Calculated properties

Task: estimate the r2SCAN+rVV10 result for I4 K1 P3 (space group P-1, No. 2).
Answer: effective hole mass mh* along the direction of largest mass 7.06 m₀, vertical energy spacing from the valence band edge to the next band below 0.28 eV, minimum energy spacing between the highest and second-highest valence bands near the band edge 0.06 eV and absolute VBM offset between spin channels 0.00 eV

Q: What does r2SCAN meta-GGA give for calcium chloride (space group Fm-3m, No. 225)?
A: The effective hole mass mh* along the direction of largest mass is 1.00 m₀, the vertical energy spacing from the valence band edge to the next band below is 0.48 eV, the minimum energy spacing between the highest and second-highest valence bands near the band edge is 0.32 eV and the absolute VBM offset between spin channels is 0.00 eV.